Formula & Method & Result \\
\hline
Σ5 twist (100) grain boundary in Co, second form, with S in hole 1 and B in hole 2 and B for its tight atom & PET-OMATPES (a learned potential) & E$_{seg}$ per defect -1.34 eV; grain boundary formation energy -0.471 J/m^2; excess volume 1.02 Å \\
Ru (10$\bar{1}$2) GB decorated with C on the dilated substitutional site & PET-MAD (a learned potential) & E$_{seg}$ per defect 1.22 eV; excess volume 1.20 Å \\
(10$\bar{1}$1) GB in ruthenium decorated with O in void 1, in a supercell 3 times the size of the base cell & r²SCAN & E$_{seg}$ per defect -0.688 eV; grain boundary formation energy 0.292 J/m^2; excess volume 0.232 Å; grain boundary specific resistivity 0.4931 fΩ m² \\
S-doped Cu Σ9(221) grain boundary (small-volume substitutional site) & LDA (Quantum ESPRESSO, on a learned potential's structure) & E$_{seg}$ per defect -0.531 eV \\
Ru (11$\bar{2}$4) grain boundary (structure 2) with S at interstitial site 2 & PET-MAD (a learned potential) & E$_{seg}$ per defect -1.57 eV; excess volume 0.576 Å \\
Σ13(134) boundary of Cu with C segregated to both interstitial position 2 and the compact substitutional site & PET-MAD (a learned potential) & E$_{seg}$ per defect -0.351 eV; grain boundary formation energy 0.567 J/m^2; excess volume 0.507 Å \\
Ir Σ11(113) grain boundary with H at interstitial sites 1 and 2, O substituted at the loose site and Si substituted at the tight site (2-fold supercell) & PET-MAD (a learned potential, grain ang: 16, relaxed ang: 11) & E$_{seg}$ per defect -0.463 eV; grain boundary formation energy -0.749 J/m^2; excess volume 1.55 Å \\
a Σ13(510) grain boundary in W with H in hole 1 and S for its roomy atom & PET-MAD (a learned potential) & E$_{seg}$ per defect -1.44 eV; excess volume 1.23 Å \\